Compound	Symmetry	Theory	Hill-averaged shear modulus GH [GPa]	Hill-averaged Young's modulus [GPa]	C11 [GPa]	C12 [GPa]	C13 [GPa]	C33 [GPa]
PtTa	P4/mmm, #123	PET-OMAD-S (machine-learned potential)	120.8	309.5	428.7	97.62	166.3	409.7